DFT results

At the r²SCAN+rVV10 level, Ag₂CdSnTe₄ (I4̄2m, No. 121) shows a shear elastic modulus of 12.6 GPa, an elastic modulus of 34.6 GPa, a Poisson's ratio ν of 0.37, a density ρ of 5.97 g/cm^3, a bulk modulus of 44.3 GPa and an A^U of 0.99.